Simulation summary

Calculations on Li2La2Ti3O10 (I4/mmm) with PET-MAD corrected by r2SCAN, by classical dynamics at 300 K yield an αL(300 K) from MD with a DFT-corrected MLIP of 13.3 ppm/K.